Relaxed structures from a DFT study of As on Si's site next to S on Si's site in Si (Fd-3m)

They can include metastable forms, forms that only their symmetry keeps from distorting, and reference structures, such as a clean host or a free molecule. Many lattices were held, and may come from another functional. Learned potentials proposed many of the starting structures, and made any amorphous part.

A supercell with the defect (1 As, 1 S and 214 Si atoms, net moment 1 μB), relaxed in HSE06:
216
Lattice="16.3327 0 0 0 0 16.3327 0 -16.3327 0" pbc="T T T"
Si 6.128 -15.651 0.685
Si 0.617 -15.604 0.731
Si 11.546 -15.638 0.696
Si 3.389 -12.944 0.679
Si 8.836 -12.922 0.683
Si 14.276 -12.907 0.696
Si 0.68 -10.205 0.68
Si 6.118 -10.21 0.676
Si 11.563 -10.194 0.682
Si 3.403 -7.483 0.672
Si 8.85 -7.476 0.676
Si 14.293 -7.479 0.679
Si 6.124 -4.762 0.674
Si 0.666 -4.729 0.65
Si 11.583 -4.747 0.677
Si 3.386 -2.014 0.666
Si 8.845 -2.04 0.681
Si 14.246 -1.976 0.726
Si 4.758 -14.293 2.04
Si 2.037 -11.57 2.041
Si 7.476 -11.564 2.045
Si 4.759 -8.845 2.038
Si 10.204 -8.836 2.044
Si 15.652 -8.841 2.04
Si 2.041 -6.099 2.013
Si 7.486 -6.118 2.039
Si 12.933 -6.115 2.038
Si 4.748 -3.4 2.023
Si 10.21 -3.397 2.041
Si 15.643 -3.365 2.022
Si 2.008 -0.667 2.029
Si 7.484 -0.681 2.044
Si 10.189 -14.28 2.054
Si 15.622 -14.249 2.085
Si 12.918 -11.549 2.053
Si 12.889 -0.651 2.083
Si 3.39 -15.653 3.393
Si 8.836 -15.651 3.411
Si 14.275 -15.638 3.426
Si 0.677 -12.91 3.423
Si 6.118 -12.93 3.404
Si 11.563 -12.924 3.409
Si 3.401 -10.209 3.398
Si 8.844 -10.204 3.403
Si 14.29 -10.194 3.409
Si 0.684 -7.472 3.389
Si 6.126 -7.485 3.395
Si 11.569 -7.476 3.402
Si 3.399 -4.758 3.392
Si 8.849 -4.76 3.399
Si 14.294 -4.747 3.388
Si 0.677 -2.037 3.404
Si 6.119 -2.043 3.395
Si 11.549 -2.037 3.422
Si 2.037 -14.291 4.764
Si 7.476 -14.289 4.769
Si 12.918 -14.28 4.783
Si 4.759 -11.568 4.765
Si 10.203 -11.564 4.769
Si 15.647 -11.556 4.775
Si 2.039 -8.844 4.755
Si 7.484 -8.844 4.763
Si 12.928 -8.836 4.768
Si 4.764 -6.124 4.752
Si 10.208 -6.118 4.763
Si 15.653 -6.115 4.753
Si 2.041 -3.401 4.76
Si 7.487 -3.399 4.757
Si 12.931 -3.397 4.762
Si 4.757 -0.681 4.755
Si 10.196 -0.675 4.775
Si 15.647 -0.676 4.767
Si 0.679 -15.652 6.126
Si 6.118 -15.657 6.123
Si 11.561 -15.65 6.136
Si 3.4 -12.934 6.125
Si 8.843 -12.93 6.128
Si 14.289 -12.922 6.136
Si 0.684 -10.209 6.126
Si 6.125 -10.209 6.123
Si 11.569 -10.204 6.128
Si 3.407 -7.489 6.113
Si 8.849 -7.484 6.123
Si 14.295 -7.476 6.122
Si 0.683 -4.763 6.119
Si 6.13 -4.767 6.113
Si 11.573 -4.76 6.122
Si 3.404 -2.043 6.119
Si 8.847 -2.043 6.124
Si 14.29 -2.04 6.126
Si 4.758 -14.295 7.487
Si 10.203 -14.289 7.495
Si 15.65 -14.292 7.488
Si 2.038 -11.58 7.492
Si 7.483 -11.57 7.488
Si 12.927 -11.564 7.495
Si 4.764 -8.851 7.483
Si 15.65 -8.856 7.475
Si 10.208 -8.844 7.488
Si 2.046 -6.131 7.47
Si 7.489 -6.124 7.482
Si 12.932 -6.118 7.486
Si 4.772 -3.406 7.47
Si 10.214 -3.399 7.485
Si 15.652 -3.404 7.48
Si 2.042 -0.682 7.48
Si 7.496 -0.68 7.476
Si 12.928 -0.681 7.487
Si 3.402 -15.661 8.848
Si 14.287 -15.651 8.843
Si 6.124 -12.938 8.847
Si 3.406 -10.219 8.845
Si 8.848 -10.209 8.847
Si 0.691 -7.509 8.821
Si 6.129 -7.49 8.842
Si 11.576 -7.485 8.846
Si 3.414 -4.774 8.827
Si 8.859 -4.767 8.842
Si 14.297 -4.762 8.847
Si 6.149 -2.053 8.822
Si 0.685 -2.047 8.838
Si 8.848 -15.657 8.854
Si 0.681 -12.948 8.862
Si 11.568 -12.93 8.854
Si 14.296 -10.21 8.854
Si 11.577 -2.043 8.853
Si 2.037 -14.325 10.235
Si 7.484 -14.295 10.213
Si 12.931 -14.293 10.214
Si 4.762 -11.583 10.21
Si 10.207 -11.569 10.213
Si 15.653 -11.579 10.216
Si 2.045 -8.859 10.202
Si 7.489 -8.851 10.208
Si 12.933 -8.845 10.213
Si 15.654 -6.161 10.169
Si 4.769 -6.128 10.203
Si 10.219 -6.124 10.207
Si 2.056 -3.416 10.183
Si 7.502 -3.406 10.2
Si 12.949 -3.401 10.223
Si 4.802 -0.683 10.17
Si 10.216 -0.681 10.214
Si 15.65 -0.682 10.194
Si 0.706 -4.824 11.5
Si 3.469 -2.071 11.503
Si 0.655 -15.69 11.602
Si 6.123 -15.661 11.57
Si 11.579 -15.653 11.582
Si 3.396 -12.946 11.576
Si 8.846 -12.934 11.571
Si 14.293 -12.944 11.583
Si 0.683 -10.213 11.569
Si 6.126 -10.219 11.566
Si 11.573 -10.209 11.571
Si 3.412 -7.499 11.559
Si 8.858 -7.489 11.564
Si 14.299 -7.483 11.568
Si 6.145 -4.774 11.557
Si 11.579 -4.758 11.573
Si 8.852 -2.043 11.568
Si 14.306 -2.014 11.585
Si 15.658 -3.493 12.814
Si 2.133 -0.714 12.838
Si 4.736 -14.326 12.935
Si 10.208 -14.291 12.935
Si 2.04 -11.574 12.932
Si 7.479 -11.58 12.934
Si 12.931 -11.57 12.935
Si 4.77 -8.859 12.926
Si 10.217 -8.844 12.932
Si 15.654 -8.85 12.929
Si 2.055 -6.138 12.917
Si 7.501 -6.131 12.926
Si 12.958 -6.099 12.93
Si 4.788 -3.415 12.915
Si 10.211 -3.401 12.93
Si 7.491 -0.682 12.929
Si 15.64 -14.31 12.966
Si 12.943 -0.667 12.964
S 1.105 -2.475 13.867
Si 3.369 -15.691 14.316
Si 8.845 -15.652 14.293
Si 0.676 -12.931 14.295
Si 6.11 -12.949 14.29
Si 11.549 -12.91 14.295
Si 3.403 -10.213 14.289
Si 8.846 -10.209 14.287
Si 14.292 -10.205 14.292
Si 0.687 -7.489 14.285
Si 6.15 -7.509 14.281
Si 11.583 -7.472 14.288
Si 3.47 -4.824 14.265
Si 8.852 -4.763 14.289
Si 14.322 -4.729 14.305
Si 6.133 -2.047 14.287
Si 11.568 -2.037 14.294
Si 14.241 -15.605 14.354
Si 2.043 -8.849 15.65
Si 15.658 -6.125 15.646
Si 2.157 -3.493 15.647
Si 2.006 -14.31 15.665
Si 7.484 -14.292 15.654
Si 12.887 -14.249 15.682
Si 4.755 -11.579 15.652
Si 10.197 -11.556 15.658
Si 15.648 -11.566 15.656
Si 7.497 -8.856 15.654
Si 12.932 -8.841 15.652
Si 4.802 -6.161 15.65
Si 10.218 -6.115 15.651
Si 7.491 -3.404 15.652
Si 12.949 -3.365 15.661
Si 4.777 -0.682 15.654
Si 10.204 -0.676 15.657
As 15.646 -0.671 15.658
